| compound | system | method | remark | average out-of-plane polar cation–anion displacement in the bulk [Å] |
|---|---|---|---|---|
| a shorted capacitor of wurtzite Al0.67Sc0.33N (0001) between SrO-ended SrRuO3(001) electrodes | 8 cation planes thick, ordered alloy with zigzag chains of the rarer cation, cubic perovskite SrRuO3 strained to fit the film, abrupt single-domain model, polarity named as it started | r²SCAN+rVV10 | not checked against measurements | 0.50 |
| Pca21 HfO2(001) capacitor with VO2-terminated SrVO3(001) electrodes under short-circuit boundary conditions | 8 cation planes thick, cubic perovskite SrVO3 strained to fit the film, abrupt single-domain model, polarization counted from cubic fluorite | r²SCAN+rVV10 | not checked against measurements | 0.29 |
| a shorted capacitor of wurtzite AlN (0001) between Ag(111) electrodes | 8 cation planes thick, fcc Ag strained to fit the film, abrupt single-domain model | r²SCAN+rVV10 | not checked against measurements | 0.59 |
| wurtzite-phase Al0.75Sc0.25N (0001) layer between two grounded Zr (0001) contacts | 8 cation planes across the film, ordered cation sublattice with zigzag chains of the minority species, film's in-plane lattice imposed on hcp Zr, no domain walls | r²SCAN+rVV10 | not checked against measurements | 0.55 |
| wurtzite-phase ZnO (0001) layer between two grounded Si-terminated CoSi2 (111) contacts | 8 cation layers in the film, CoSi2 (CaF2 prototype) strained to the film's in-plane lattice, sharp-interface monodomain model | r²SCAN+rVV10 | not checked against measurements | 0.63 |
| shorted MIM structure with ruthenium-terminated RuAl(001) plates and a (001)-oriented P4mm KNbO3 insulator | single-domain NbO2-terminated slab, 17 cation layers thick, CsCl-type RuAl constrained to the slab's in-plane lattice, abrupt contacts | r²SCAN+rVV10 | not checked against measurements | 0.14 |
| wurtzite-phase Zn0.67Mg0.33O (0001) layer between two grounded Ta-terminated TaN (111) contacts | 8 cation planes across the film, ordered cation sublattice with zigzag chains of the minority species, film's in-plane lattice imposed on NaCl-type TaN, no domain walls | r²SCAN+rVV10 | not checked against measurements | 0.61 |